Calculated properties

crystal, symmetry, system, theory, result
CaZrFe4Si4, P4/mmm, -, PBEsol, density of states within about 0.4 eV of the Fermi level 0.973 states/eV per atom; spin polarisation near the Fermi level -8.11 %
Ti3Sn, Pm-3n, "neutral titanium-on-tin antisite defect, calculated in a cell of 32 atoms", HSE06, density of states within about 0.4 eV of the Fermi level 0.991 states/eV per atom
Ca3Pt7Al2, C2/m, "neutral platinum-on-calcium antisite defect (20-fold site), calculated in a cell of 36 atoms", PBEsol, density of states within about 0.4 eV of the Fermi level 0.423 states/eV per atom
Sr2MgIr4Sn3, P-4m2, "aluminum-on-tin substitution (5-fold site), doped with 16.7% aluminum", PBEsol, density of states within about 0.4 eV of the Fermi level 0.403 states/eV per atom